DFT results

Formula; Space group; System; Theory; Remark; Result
La2MnPd3Sb4; C222; Pb substituting for Sb (site 2 of 3), 1 in 12; PBEsol; not the ground state; "electronic DOS in a window of about ±0.4 eV centered on the Fermi energy 0.568 states/eV per atom; degree of spin polarisation around EF -28.74 %; net spin magnetic moment per cell 11.51 Bohr magnetons; maximum local spin moment 3.565 Bohr magnetons"
Pt3In2; P63/mmc, hexagonal; Ga at the Pt position (Ga_Pt), substituted fraction x = 1/24; r2SCAN; -; electronic DOS in a window of about ±0.4 eV centered on the Fermi energy 0.250 states/eV per atom
YAu2Al4Si; P4/nmm, tetragonal; neutral Si-on-Au antisite defect (Si_Au) (5-fold site), 32 atoms per supercell; r2SCAN; -; electronic DOS in a window of about ±0.4 eV centered on the Fermi energy 0.269 states/eV per atom
MoZr2N3; P21/m, monoclinic; -; rMS-RPBEl; -; electronic DOS in a window of about ±0.4 eV centered on the Fermi energy 0.359 states/eV per atom
TaS2 (tantalum(IV) sulfide); R-3m, rhombohedral; Mg at the Ta position (Mg_Ta), substituted fraction x = 1/8; r2SCAN+rVV10; doubtful; electronic DOS in a window of about ±0.4 eV centered on the Fermi energy 0.355 states/eV per atom
NbGe2; P3212; Mn substituting for Ge, 1 in 18; r2SCAN; -; "electronic DOS in a window of about ±0.4 eV centered on the Fermi energy 0.337 states/eV per atom; degree of spin polarisation around EF -2.64 %; net spin magnetic moment per cell 3.963 Bohr magnetons; maximum local spin moment 3.902 Bohr magnetons"
MgAg2TeSe4; Imma, orthorhombic; -; r2SCAN+SOC; -; electronic DOS in a window of about ±0.4 eV centered on the Fermi energy 0.283 states/eV per atom
φ-AgIn2; I4/mcm, tetragonal; Y at the In position (Y_In), substituted fraction x = 1/16; HSE06; -; electronic DOS in a window of about ±0.4 eV centered on the Fermi energy 0.338 states/eV per atom
Mg3IrAu2; P4/mmm; In substituting for Mg (next to 4 Au, 4 Ir and 6 Mg), 1 in 12; LDA; doubtful: the k-mesh, or the interpolation on it, may be too coarse; electronic DOS in a window of about ±0.4 eV centered on the Fermi energy 0.271 states/eV per atom
Sr2GeAsSb; P-1, triclinic; Au at the Ge position (Au_Ge), substituted fraction x = 1/6; PBEsol; -; electronic DOS in a window of about ±0.4 eV centered on the Fermi energy 0.224 states/eV per atom
ScNiSn; F-43m, cubic; Pt at the Ni position (Pt_Ni), substituted fraction x = 1/8; LDA; -; electronic DOS in a window of about ±0.4 eV centered on the Fermi energy 0.928 states/eV per atom
Ti3Te; Pm-3n; -; HSE06; -; electronic DOS in a window of about ±0.4 eV centered on the Fermi energy 1.054 states/eV per atom
Sc9In3N2; P-3m1; Zn substituting for In (site 2 of 2), 1 in 6; r2SCAN; -; electronic DOS in a window of about ±0.4 eV centered on the Fermi energy 0.764 states/eV per atom
Sc4RuAg3; P4/mmm, tetragonal; -; r2SCAN; -; electronic DOS in a window of about ±0.4 eV centered on the Fermi energy 0.714 states/eV per atom
In3AlP4; R-3m, rhombohedral; neutral H interstitial defect (H_i), 32 atoms per supercell; r2SCAN; -; electronic DOS in a window of about ±0.4 eV centered on the Fermi energy 0.301 states/eV per atom
Nb3S4; P63/m, hexagonal; C at the S position (C_S) (4-fold site), 12.5% C-doped; HSE12; -; electronic DOS in a window of about ±0.4 eV centered on the Fermi energy 0.195 states/eV per atom